DFT results

Calculations on InAlTe2 (P63mc) with HSEsol yield a total magnetic moment per atom of 0.00 μB per atom.

Calculations on rhombohedral Tl2RhIrS4 (R-3m) with r²SCAN+rVV10 yield a total magnetic moment per atom of 0.00 μB per atom.

Calculations on IrPd2Ag (P4/mmm) with DFT-r2SCAN (remark: the magnetic order is undecided) yield a total magnetic moment per atom of 0.40 μB per atom.

Calculations on orthorhombic Zn2AsI (Pna2_1) with DFT-r2SCAN yield a total magnetic moment per atom of 0.00 μB per atom.

Calculations on cubic LiTaCoIn (F-43m) with r²SCAN+rVV10 yield a total magnetic moment per atom of 0.00 μB per atom.

Calculations on monoclinic MnCrSe2 (C2/m) with DFT-r2SCAN yield a total magnetic moment per atom of 0.00 μB per atom.

Calculations on trigonal CdGe2As2Cl2 (P-3m1) with r²SCANh yield a total magnetic moment per atom of 0.00 μB per atom.

Calculations on trigonal NaIn5Te6 (P-3m1) with r²SCAN+rVV10 yield a total magnetic moment per atom of 0.00 μB per atom.

With DFT-r2SCAN, we obtain for rhombohedral ScTi6C3 (R-3m) a total magnetic moment per atom of 0.00 μB per atom.

With r²SCAN+rVV10, we obtain for trigonal RbNa2CoV2O8 (P-3m1) a total magnetic moment per atom of 0.00 μB per atom.

With DFT-r2SCAN, we obtain for KNa4LiAlAs3 (P-1) a total magnetic moment per atom of 0.00 μB per atom.

With r²SCAN+rVV10, we obtain for Ba2Nd7P6 (R-3m) (remark: 4f moments left out) a total magnetic moment per atom of 0.00 μB per atom.

Calculations on Ba4Ru2O9 (P63/mmc) with DFT-r2SCAN yield a total magnetic moment per atom of 0.00 μB per atom.

Calculations on tetragonal ZnGa2SnN4 (I-42m) with DFT-r2SCAN yield a total magnetic moment per atom of 0.00 μB per atom.

Calculations on rhombohedral PbBi2Po4 (R-3m) with HSE06+D3 yield a total magnetic moment per atom of 0.00 μB per atom.

With DFT-r2SCAN, we obtain for orthorhombic ScCoB4 (Cmmm) a total magnetic moment per atom of 0.00 μB per atom.

With r²SCAN+U, we obtain for triclinic Nb3V3O8 (P-1) a total magnetic moment per atom of 0.00 μB per atom.

With DFT-r2SCAN, we obtain for orthorhombic TiTeO4 (Pna2_1) a total magnetic moment per atom of 0.00 μB per atom.

Calculations on orthorhombic potassium pentaselenide (Cmcm) with r²SCAN+rVV10 yield a total magnetic moment per atom of 0.00 μB per atom.

Calculations on rhombohedral Sc6SeO12 (R-3) with DFT-HSE06 yield a total magnetic moment per atom of 0.00 μB per atom.

Calculations on orthorhombic BeAlB4 (Cmcm) with rev-vdW-DF2 yield a total magnetic moment per atom of 0.00 μB per atom.

Calculations on Mo3N2 (P63/mmc) with vdW-DF-cx yield a total magnetic moment per atom of 0.00 μB per atom.

Calculations on Th2Sn5N2 (I4/mmm) with r²SCAN+rVV10 yield a total magnetic moment per atom of 0.00 μB per atom.

Calculations on hexagonal Y2Sc4O9 (P6_3cm) with DFT-r2SCAN yield a total magnetic moment per atom of 0.00 μB per atom.